First-principles data

formula  symmetry  theory  Si 3p orbital occupancy per atom  band center ε_3p − EF of occupied Si states [eV]
Sc2CoPt3Si4  P-4m2  DFT (r2SCAN)  3.0  -4.40